First-principles data

At the PET-MAD-S 1.6 (machine-learned potential) level, CdHgZnS3 (P3m1) (-1% (0001) biaxial strain) shows a lowest optical-branch frequency at the BZ center (negative for an imaginary mode) of 26.18 cm⁻¹.

At the MS2 level, a 2D sheet of molybdenum disulfide (using the MoSe2 cell parameters) shows a lowest optical-branch frequency at the BZ center (negative for an imaginary mode) of 274.6 cm⁻¹.

According to optB88-vdW, NaYAsBr (P4/mmm) (-1% (001) biaxial strain) has a lowest optical-branch frequency at the BZ center (negative for an imaginary mode) of 63.90 cm⁻¹.

According to GFN1-xTB (tight binding), In4PAs3 (P3m1) has a lowest optical-branch frequency at the BZ center (negative for an imaginary mode) of 17.47 cm⁻¹.

According to PET-OMat-S (machine-learned potential), a sheet of MoSe2 (+2.4% uniaxial strain in its plane, at right angles to a shortest lattice vector, other dimensions held) has a lowest optical-branch frequency at the BZ center (negative for an imaginary mode) of 159.7 cm⁻¹.

According to MACE-MPA-0 (machine-learned potential), ScPb2NbO6 (Pmm2) has a lowest optical-branch frequency at the BZ center (negative for an imaginary mode) of -87.94 cm⁻¹.

According to DFT (LDA), Mo2S2SeTe (P3m1) has a lowest optical-branch frequency at the BZ center (negative for an imaginary mode) of 29.18 cm⁻¹.

According to MACE-MPA-0+D3(BJ) (machine-learned potential), chalcopyrite copper indium diselenide (-2% strain applied along the [001] axis) has a lowest optical-branch frequency at the BZ center (negative for an imaginary mode) of 51.69 cm⁻¹.

According to SevenNet-l3i5+D3(BJ) (machine-learned potential), Al4As3Sb (Cm) has a lowest optical-branch frequency at the BZ center (negative for an imaginary mode) of 59.80 cm⁻¹.

According to PBE+D3(BJ), WMoO4 (P-6m2) (+0.5% uniaxial strain along [1-100]) has a lowest optical-branch frequency at the BZ center (negative for an imaginary mode) of 24.44 cm⁻¹.

According to DFT-r2SCAN, Hg2STe (P4/mmm) has a lowest optical-branch frequency at the BZ center (negative for an imaginary mode) of -30.73 cm⁻¹.

According to PET-MAD-S 1.6 (machine-learned potential), Sc2YN3 (P-3m1) has a lowest optical-branch frequency at the BZ center (negative for an imaginary mode) of 148.3 cm⁻¹.

According to DFT-PBE, HfZrC2 (P4/mmm) (-1.5% strain applied along the [100] axis) has a lowest optical-branch frequency at the BZ center (negative for an imaginary mode) of 179.6 cm⁻¹.

At the r2SCAN+D4 level, InGaN2 (P-4m2) (+0.5% (001) biaxial strain) shows a lowest optical-branch frequency at the BZ center (negative for an imaginary mode) of 152.4 cm⁻¹.

According to SevenNet-l3i5 (machine-learned potential), CuZn5O6 (P-4m2) has a lowest optical-branch frequency at the BZ center (negative for an imaginary mode) of 60.28 cm⁻¹.

According to Tersoff (force field), GeSi3 (P-4m2) (-4.5% (001) biaxial strain) has a lowest optical-branch frequency at the BZ center (negative for an imaginary mode) of 210.9 cm⁻¹.

According to DFT-PBE, PbGe2C (P-6m2) (remark: doubtful: differences from other cells or methods may come from unequal k-meshes, smearings or other settings) has a lowest optical-branch frequency at the BZ center (negative for an imaginary mode) of 32.66 cm⁻¹.

At the SevenNet-l3i5 (machine-learned potential) level, Ba3HfSn2O9 (P-3m1) shows a lowest optical-branch frequency at the BZ center (negative for an imaginary mode) of 92.57 cm⁻¹.

According to MACE-MPA-0+D3(BJ) (machine-learned potential), SnMgS2 (I4mm) has a lowest optical-branch frequency at the BZ center (negative for an imaginary mode) of 54.27 cm⁻¹.

At the DFT-PBEsol level, K4ZnP2 (R-3m) ((0001) biaxial strain, ε∥ = +4.5%, ε⊥ = 0) shows a lowest optical-branch frequency at the BZ center (negative for an imaginary mode) of 47.10 cm⁻¹.

According to PET-OMAD-S (machine-learned potential), germanium (P63/mmc) has a lowest optical-branch frequency at the BZ center (negative for an imaginary mode) of -48.47 cm⁻¹.

According to DFT-PBEsol, SrNi2Ag3 (P6/mmm) has a lowest optical-branch frequency at the BZ center (negative for an imaginary mode) of 68.69 cm⁻¹.

At the DFT-PBEsol level, Ba2ZnTeO6 (Fm-3m) shows a lowest optical-branch frequency at the BZ center (negative for an imaginary mode) of 112.9 cm⁻¹ and a ne − no of 0.000.

According to PET-MAD-S 1.6 (machine-learned potential), LiPbAs (P42/mmc) has a lowest optical-branch frequency at the BZ center (negative for an imaginary mode) of -137.9 cm⁻¹.

According to DFT-PBE, Mg3ZnO4 (Pm-3m) (-1.6% (001) biaxial strain) has a lowest optical-branch frequency at the BZ center (negative for an imaginary mode) of 167.0 cm⁻¹ and an average electronic part of the relative permittivity of 3.683.

At the MACE-MPA-0 (machine-learned potential) level, AgCuTa2O6 (R32) shows a lowest optical-branch frequency at the BZ center (negative for an imaginary mode) of 51.58 cm⁻¹.

According to DFT-PBEsol, 2H-silicon carbide (+1% (11-20) biaxial strain) has a lowest optical-branch frequency at the BZ center (negative for an imaginary mode) of 251.8 cm⁻¹.

According to MACE-MPA-0+D3(BJ) (machine-learned potential), ScAl5N6 (R32) has a lowest optical-branch frequency at the BZ center (negative for an imaginary mode) of 132.2 cm⁻¹.

At the DFT-PBEsol level, Pb2NCl (P-4m2) shows a lowest optical-branch frequency at the BZ center (negative for an imaginary mode) of -67.31 cm⁻¹.

According to DFT (LDA), PbLi2Sn (Fm-3m) has a lowest optical-branch frequency at the BZ center (negative for an imaginary mode) of 16.70 cm⁻¹.

According to PBE+D3(BJ), a 2D sheet of boron arsenide has a lowest optical-branch frequency at the BZ center (negative for an imaginary mode) of 178.2 cm⁻¹.

According to Stillinger-Weber (force field), CdZnHg2Te4 (P-42m) (+2% strain applied along the [001] axis) has a lowest optical-branch frequency at the BZ center (negative for an imaginary mode) of 55.85 cm⁻¹.